{"formula": "NbZrSi2", "sg": "Pmmm", "xc": "DFT (LDA)", "N(E) within ~0.2 eV of EF [states/eV per atom]": 0.574, "average vF [10⁵ m/s]": 5.134}
{"formula": "Ni2IrSi6", "sg": "I4/mmm", "case": "under 4.5 GPa", "xc": "DFT-PBEsol", "N(E) within ~0.2 eV of EF [states/eV per atom]": 0.176}
{"formula": "MoP", "sg": "P-6m2", "case": "-1.5% biaxial strain parallel to (0001), zero out-of-plane strain", "xc": "DFT-r2SCAN", "N(E) within ~0.2 eV of EF [states/eV per atom]": 0.342, "average vF [10⁵ m/s]": 6.846, "strain-induced change in total energy [meV per atom]": 10.47, "average in-plane stress (tensile positive) [GPa]": -7.914}
{"formula": "antiperovskite PdFe3N", "case": "-1.5% (001) biaxial strain", "xc": "DFT-PBEsol", "N(E) within ~0.2 eV of EF [states/eV per atom]": 0.941, "spin polarization near EF [%]": -48.41, "largest atomic spin magnetic moment [μ_B]": 2.546, "average in-plane stress (tensile positive) [GPa]": -6.320}
{"formula": "Nb2MgCaP4", "sg": "P4/mmm", "xc": "WC", "remark": "doubtful", "N(E) within ~0.2 eV of EF [states/eV per atom]": 0.356}
{"formula": "NbMoCN", "sg": "C2", "case": "-2% biaxial strain in the (001) plane", "xc": "DFT-PBEsol", "N(E) within ~0.2 eV of EF [states/eV per atom]": 0.170, "strain-induced change in total energy [meV per atom]": 20.19, "average in-plane stress (tensile positive) [GPa]": -15.80}
{"formula": "VNi2Co2Si3", "sg": "Pm", "xc": "revPBE", "N(E) within ~0.2 eV of EF [states/eV per atom]": 0.498}
{"formula": "MnP-type PdGe", "sg": "Pnma", "case": "-2% (010) biaxial strain", "xc": "optB88-vdW", "N(E) within ~0.2 eV of EF [states/eV per atom]": 0.268}
{"formula": "GaTi6Sb", "sg": "P-6m2", "case": "under 5 GPa", "xc": "DFT-r2SCAN", "N(E) within ~0.2 eV of EF [states/eV per atom]": 0.904}
{"formula": "TiPtNi", "sg": "Imm2", "xc": "DFT-PBEsol", "N(E) within ~0.2 eV of EF [states/eV per atom]": 0.687, "average vF [10⁵ m/s]": 3.171}
{"formula": "tulameenite (CuPt2Fe)", "xc": "DFT-PBEsol", "remark": "not the ground state; doubtful", "N(E) within ~0.2 eV of EF [states/eV per atom]": 0.758}
{"formula": "AgSc2GeN4", "sg": "P-6m2", "xc": "revPBE", "remark": "doubtful", "N(E) within ~0.2 eV of EF [states/eV per atom]": 0.190}